Simulation summary

* NiO2, N substituting for O in a sheet, 1 in 24: HISS (remark: doubtful: the cell isn't fully relaxed) ionization energy 10.15 eV